Calculated properties

Within r²SCAN+rVV10, Nb₃P₂Te₂ (#166) is found to have a magnetic moment of 0.0 μB/atom.

Within r²SCAN+rVV10, CsRb₂Ag₃Sb₂ (#166) is found to have a volume of 34 Å³/atom.

PbPO₃F (#9) was studied in r²SCAN, where its formation energy equals -2.3 eV/atom.

Within r²SCAN, NaSbF₆ (sodium hexafluoroantimonate) (#148) is found to have a density of 3.55 g/cm³ and an energy above competing phases of -197 meV/atom.